{"formula": "wurtzite GaN doped with 33.3% Y on the cation sites", "case": "(0001) film at -3% biaxial strain, one quasi-random Ga32Y16N48 cell, uniform polarization reversal through the layered hexagonal structure", "xc": "DFT (PBEsol)", "remark": "not checked against measurements", "ΔEsw (switching barrier) [meV per formula unit]": 410.0, "energy of the switched state relative to the initial state, with the dopant sites unchanged [meV per formula unit]": 2.6}
{"formula": "polar orthorhombic (Pca21) Hf0.5Zr0.5O2 with Sr on 6.25% of the cation sites and compensating vacancies on 3.12% of the O sites", "case": "stress-free, one quasi-random Hf15Zr15Sr2O62 cell, lowest unconstrained path found for polarization reversal in 32 formula units", "xc": "DFT (PBEsol)", "remark": "not checked against measurements", "ΔEsw (switching barrier) [meV per formula unit]": 25.1}
{"formula": "Pca2₁ HfO2 with 6.25% Al on cation sites, compensated by vacancies on 1.56% of O sites", "case": "(001) film at -3% biaxial strain, one quasi-random Hf30Al2O63 cell, uniform polarization reversal with oxygen crossing the cation planes, through Pbcm", "xc": "DFT-LDA", "remark": "not checked against measurements", "ΔEsw (switching barrier) [meV per formula unit]": 113.3, "energy of the switched state relative to the initial state, with the dopant sites unchanged [meV per formula unit]": 17.6, "spontaneous polarisation along c, taken as half the switched charge [μC cm⁻²]": 67.5}
{"formula": "wurtzite AlN doped with 16.7% Yb on the cation sites", "case": "stress-free, one quasi-random Al40Yb8N48 cell, uniform polarization reversal through the layered hexagonal structure", "xc": "r2SCAN meta-GGA", "remark": "not checked against measurements", "ΔEsw (switching barrier) [meV per formula unit]": 223.2, "energy of the switched state relative to the initial state, with the dopant sites unchanged [meV per formula unit]": 3.4, "spontaneous polarisation along c, taken as half the switched charge [μC cm⁻²]": 121.0}
{"formula": "wurtzite GaN doped with 25% Sc on the cation sites", "case": "(0001) film at +3% biaxial strain, one quasi-random Ga36Sc12N48 cell, lowest unconstrained path found for polarization reversal in 48 formula units", "xc": "r2SCAN+rVV10", "remark": "not checked against measurements", "ΔEsw (switching barrier) [meV per formula unit]": 75.1}
{"formula": "B4 Al0.83Sc0.17N with 4.17% cation deficiency and 4.17% nitrogen deficiency in the form of charge-compensating vacancies", "case": "stress-free, one quasi-random Al38Sc8N46 cell, lowest unconstrained path found for polarization reversal in 48 formula units", "xc": "DFT (PBEsol)", "remark": "not checked against measurements", "ΔEsw (switching barrier) [meV per formula unit]": 48.6}
{"formula": "vacancy-compensated, anion-doped Pca2₁ Hf0.5Zr0.5O2 with N on 3.12% of anion sites and 1.56% of O sites empty", "case": "stress-free, one quasi-random Hf16Zr16O61N2 cell, uniform polarization reversal through the tetragonal structure", "xc": "r2SCAN meta-GGA", "remark": "not checked against measurements", "ΔEsw (switching barrier) [meV per formula unit]": 50.8, "energy of the switched state relative to the initial state, with the dopant sites unchanged [meV per formula unit]": 11.4, "spontaneous polarisation along c, taken as half the switched charge [μC cm⁻²]": 47.9}
{"formula": "polar o-phase of Hf0.5Zr0.5O2 (space group Pca2_1) doped with W at 6.25% of cation sites and charge-balanced by vacancies on 3.12% of cation sites", "case": "stress-free, one quasi-random Zr15Hf14W2O64 cell, lowest unconstrained path found for polarization reversal in 32 formula units", "xc": "DFT-LDA", "remark": "not checked against measurements", "ΔEsw (switching barrier) [meV per formula unit]": 27.1}